First-principles data

formula; space group; functional; remark; result
RbCdP; P63/mmc, hexagonal; HSE; -; calculated E_g 0.93 eV
Cd5HgS4Se2; C2, monoclinic; r2SCAN+D3(BJ); doubtful; "ε_∞ (isotropic average) 7.947; n_∞ (orientational average) 2.819"
Ta2PtAl3; R-3m, rhombohedral; rVV10; -; E_f -0.58 eV/atom
Cs2ZnSnTe4; I-42m, tetragonal; DD-r2SCANH; -; calculated E_g 2.13 eV